We ran r2SCAN+rVV10 on the etch step ClF(g) → Cl (on the site's own Si) + F (on the site's own Si), with the surface's Si-Si (the named bond) and Si-F parted (the first reaction of ClF near the Si-Si back bond of (*Si)3SiF) on mono-F-terminated Si(111), one F per top-layer Si (lateral cell area of 1.15 nm²) (remark: not checked against measurements) and found that its adsorption energy of the reactant in the initial state, negative when bound is -0.18 eV and its energy of reaction, separated reactants to product is -4.01 eV.
We ran HSE06-D3(BJ)//r2SCAN+rVV10 on the etch step (*O)2SnF2 + HCl(g) → (*O)SnClF2 + *OH (HCl breaking the Sn-O back bond; once the site has reacted with 1 HF; Sn in place of the reacting Si atom; the site also has a dative bond to *OH) on low-cristobalite SiO₂(101) carrying 4.9 single silanol (≡Si–OH) sites per nm² (periodic slab with a lateral area of 1.63 nm²) (remark: not checked against measurements; a lower adsorbed state, with the proton already passed, may exist) and found that its energy of adsorption before reaction (negative = favourable) is -0.52 eV.